DFT results

With r2SCAN+rVV10, we obtain for C on S's site in free-standing monolayer 2H-MoS2 (remark: not checked against measurements) a formation energy when neutral (from graphite and α-S) of 3.88 eV. With r2SCAN+rVV10, we obtain for Hf on Se's site in free-standing monolayer 2H-WSe2 (remark: not checked against measurements) a formation energy when neutral (from hcp Hf and solid Se) of 3.06 eV. Calculations on Ti-for-S substitution in a freestanding 2H-phase WS2 monolayer with r2SCAN+rVV10 (remark: a lower bound, as the guest's own compounds aren't counted; not checked against measurements) yield a formation energy E_f of the neutral defect in the W-rich limit, relative to hcp Ti of 1.87 eV and a formation energy E_f of the neutral defect in the S-rich limit, relative to hcp Ti of 3.14 eV. With DFT-HSE06, we obtain for Si_In point defect in suspended monolayer InSe (remark: depends on the cell's size; not checked against measurements) a formation energy when neutral (from diamond-structure Si and solid In) of 1.84 eV. With rev-vdW-DF2, we obtain for Nb_Mo–V_Te complex in free-standing monolayer 2H-MoTe2 (remark: a lower bound, as the guest's own compounds aren't counted; not checked against measurements) an E_f (q = 0, Mo-rich, μ_Nb = μ(bcc Nb)) of 1.61 eV and an E_f (q = 0, Te-rich, μ_Nb = μ(bcc Nb)) of 1.35 eV. Calculations on a single-atom O adsorbate on free-standing puckered SnSe monolayer with DFT-HSE06 (remark: the same atoms are lower as another defect; depends on the cell's size; not checked against measurements) yield a neutral defect formation energy referenced to O2 gas of -0.68 eV. Calculations on a single Au atom adsorbed on a suspended 2H-MoSe2 monolayer with rev-vdW-DF2 (remark: not checked against measurements) yield a formation energy of the neutral defect relative to bulk fcc Au of 2.43 eV. With DFT-HSE06, we obtain for O2 occupying one Se site in an unsupported 1T-phase PtSe2 monolayer (remark: depends on the cell's size; a hybrid suits the metal reservoir poorly; not checked against measurements) a ΔHf(q = 0) vs O2 gas and solid Se of 0.38 eV. Calculations on Bi_Sn point defect in suspended monolayer 1T-SnS2 with r2SCAN+rVV10 (remark: a lower bound, as the guest's own compounds aren't counted; not checked against measurements) yield a formation energy of the neutral defect (Sn-rich, Bi from solid Bi) of 1.57 eV and a formation energy of the neutral defect (S-rich, Bi from solid Bi) of 0.19 eV. With rev-vdW-DF2, we obtain for Cu on B's site in free-standing monolayer h-BN (remark: depends on the cell's size; not checked against measurements) a formation energy when neutral (from fcc Cu and α-B) of 7.48 eV. With r2SCAN+rVV10, we obtain for NH on P's site in free-standing monolayer phosphorene (remark: not checked against measurements) a formation energy when neutral (from N2 gas, H2 gas and black P) of 0.80 eV and a formation energy when neutral (with P from the monolayer itself and the rest from the elements) of 0.90 eV.